First-principles data

formula & space group & method & result \\
\hline
Hf$_4$AuC$_2$Sb & P$\bar{6}$m2 & r2SCAN & bandwidth of hyperbolic dispersion 0.00 eV; mean imaginary part of the interband dielectric function from 800 to 2500 nm 45 \\
HfNi4Al8 & I4/mmm & r2SCAN & plasma frequency 4.15 eV; RMS Fermi velocity 4.65 ×10⁵ m/s; ρ$_{0λ}$ product 14.5 ×10⁻¹⁶ Ω m²; plasma frequency along the direction where it is lowest 4.12 eV; largest principal value of ω$_p$ 4.21 eV; best-axis ρλ 13.2 ×10⁻¹⁶ Ω m² \\
K$_2$SnP$_2$ & Ibam & r2SCAN+rVV10 & atomic volume 30.9 Å³ per atom \\
CaNiCu$_2$ & R3m & r2SCAN & partial DOS of Ca 3d states at E$_F$ per eV and Ca atom 0.25; partial DOS of Ni 3d states at E$_F$ per eV and Ni atom 0.57; partial DOS of Cu 3d states at E$_F$ per eV and Cu atom 0.11 \\
Mg$_2$Rh$_3$Sn$_2$ & R$\bar{3}$m & r2SCAN & partial DOS of Rh 4d states at E$_F$ per eV and Rh atom 0.64; partial DOS of Sn 5s states at E$_F$ per eV and Sn atom 0.065; partial DOS of Sn 5p states at E$_F$ per eV and Sn atom 0.51 \\
LaSnGe$_2$ & P4/mmm & r2SCAN & ⟨V$_{Bader}$⟩(La) 21.4 Å³; ⟨V$_{Bader}$⟩(Sn) 25.9 Å³; ⟨V$_{Bader}$⟩(Ge) 23.9 Å³ \\
La$_3$Pt$_2$Cu$_2$Ge$_4$ & Immm & r2SCAN & small-sphere absorption in water over the 400–700 nm range 18 μm²/μm³; small-sphere absorption in water over the 700–1350 nm range 8.0 μm²/μm³ \\
Hf$_2$IrB$_2$ & P4/mbm & r2SCAN & real part ε$_1$ of the complex permittivity for 633 nm light 2.3; dielectric loss factor ε″ at 633 nm wavelength 18 \\
BaIrZn$_3$ & P4/nmm & r2SCAN & density of states at the Fermi energy including spin-orbit interaction 0.48 per eV per atom \\
Cu3Au12Al & P4/mmm & r2SCAN & formation energy -0.06 eV per atom \\
Zr$_3$MnGa$_3$Ge$_2$ & P$\bar{6}$2m & r2SCAN & magnetization M 0.00 μ_B/atom \\
C$_{28}$H$_{24}$N$_8$O$_{10}$Zn & P$\bar{1}$ & r2SCAN+rVV10 & energy separation between the two highest valence bands 0.00 eV \\
InGaTeO$_6$ & P$\bar{3}$1c & r2SCAN & nearest-neighbour Te–O distance 1.93 Å; nearest-neighbour Ga–O distance 1.97 Å; nearest-neighbour In–O distance 2.20 Å \\
LiB(OH)$_4$ & Pbca & r2SCAN & r2SCAN band gap without spin-orbit coupling 6.24 eV \\
Ca$_2$Zn$_2$Sn & Cmmm & r2SCAN & formation energy -0.47 eV per atom \\
C$_{14}$H$_{22}$Cl$_4$N$_2$NiO$_{10}$ & P$\bar{1}$ & r2SCAN+rVV10 & atomic volume 10.0 Å³ per atom \\